According to DFT (r2SCAN), LaCuOSe [P4/nmm] has a heat capacity per unit mass at constant volume and 298 K of 0.307 kJ/(kg K).

At the DFT (r2SCAN) level, zircon-type ScVO4 [I41/amd] shows a heat capacity per unit mass at constant volume and 298 K of 0.684 kJ/(kg K).

According to r2SCAN+rVV10, Cd2ZnTe2Se [Cmc21] has a heat capacity per unit mass at constant volume and 298 K of 0.232 kJ/(kg K).

According to r2SCAN+rVV10, Ga2Te2S [Cc] has a heat capacity per unit mass at constant volume and 298 K of 0.275 kJ/(kg K).

At the r2SCAN+rVV10 level, beta-HfNBr shows a heat capacity per unit mass at constant volume and 298 K of 0.226 kJ/(kg K).

According to r2SCAN+rVV10, BaSnS3 [Pnma] has a heat capacity per unit mass at constant volume and 298 K of 0.329 kJ/(kg K).

According to r2SCAN+U, MgWF6 [R-3] has a heat capacity per unit mass at constant volume and 298 K of 0.516 kJ/(kg K).

At the DFT (r2SCAN) level, LaPO4 [Cmcm] shows a heat capacity per unit mass at constant volume and 298 K of 0.436 kJ/(kg K).

According to DFT (r2SCAN), SrAu2F8 [I-4] has a heat capacity per unit mass at constant volume and 298 K of 0.365 kJ/(kg K).

According to DFT (r2SCAN), RbAuF4 [I4/mcm] has a heat capacity per unit mass at constant volume and 298 K of 0.361 kJ/(kg K).

At the r2SCAN+rVV10 level, AgBiP2S6 [P-1] shows a heat capacity per unit mass at constant volume and 298 K of 0.378 kJ/(kg K).

According to r2SCAN+rVV10, talc (Mg3Si4O10(OH)2) [P-1] has a heat capacity per unit mass at constant volume and 298 K of 0.839 kJ/(kg K).

At the DFT (r2SCAN) level, Li6Sr3Ta2O11 [Pmma] shows a heat capacity per unit mass at constant volume and 298 K of 0.502 kJ/(kg K).

At the r2SCAN+U level, CeCr(BO3)2 [R-3] shows a heat capacity per unit mass at constant volume and 298 K of 0.509 kJ/(kg K).

At the r2SCAN+rVV10 level, CsAuTe [Pmma] shows a heat capacity per unit mass at constant volume and 298 K of 0.161 kJ/(kg K).

At the DFT (r2SCAN) level, 4H-ZnS [P6_3mc] shows a heat capacity per unit mass at constant volume and 298 K of 0.461 kJ/(kg K).